{"compound": "SiTe2 (silicon ditelluride)", "space_group": "I-42d", "system": "temperature: 300", "method": "HSE06", "BTE-calculated κ_latt in the direction of easiest heat flow at 300 K (DFT-HSE06) [W m⁻¹ K⁻¹]": 3.31, "average isotopically pure lattice thermal conductivity at 300 K (BTE, HSE06) [W m⁻¹ K⁻¹]": 3.10, "four-phonon scattering rate normalized to the total rate for heat-carrying phonons at 300 K (BTE at the HSE06 level) [%]": 13.4, "phonon mean free path at 50% cumulative lattice thermal conductivity at 300 K (BTE, HSE06) [nm]": 30.2, "lattice contribution to the a-axis thermal conductivity at 300 K (HSE06 + BTE) [W m⁻¹ K⁻¹]": 2.85, "lattice thermal conductivity along the b axis at 300 K from the Boltzmann transport equation with HSE06 [W m⁻¹ K⁻¹]": 2.85}